Calculated properties

| Formula | Space group | Functional | Lightness (L*) | CIELAB red-green coordinate a* | b* value | Metric chroma C*_ab |
|---|---|---|---|---|---|---|
| V6CrCo | Pm-3, No. 200 | r²SCAN | 85 | 1 | 3 | 3 |
| ordered Cr3Ga0.5Al0.5 | Pm-3, No. 200 | r²SCAN | 75 | -2 | -1 | 2 |
| MgAgAu14 | P4/mmm | r²SCAN | 86 | 14 | 26 | 29 |
| PtGa2Al | Cmcm, No. 63 | r²SCAN | 81 | 0.00 | -2 | 2 |
| Y3Al2Si4 | C2/m | r²SCAN | 82 | -1 | 7 | 7 |
| Ce2AgO2S2 | P-3m1 | r²SCAN | 59 | -4 | 0.00 | 4 |
| La4Bi4O3S8F | I-42m, No. 121 | r2SCAN+rVV10 | 67 | 0.00 | -2 | 2 |
| HfZr2P2 | P4/mbm, No. 127 | r²SCAN | 73 | 4 | 0.00 | 4 |
| Ba4NiZn3 | Pmm2, No. 25 | r²SCAN | 81 | -1 | 5 | 5 |
| Mg3Au5 | Cmmm, No. 65 | r²SCAN | 92 | -2 | 4 | 5 |
| La11Ni4Ge6 | C2/m, No. 12 | r²SCAN | 76 | -1 | 2 | 2 |
| CuAg8Zn2 | C2/m, No. 12 | r²SCAN | 95 | -2 | 16 | 16 |